compound & symmetry & theory & volume [Å³/atom] \\
\hline
Hf$_{3}$ThY$_{6}$Rb$_{2}$O$_{18}$ & P2$_{1}$/m, No. 11 & r2SCAN+rVV10 & 14.4 \\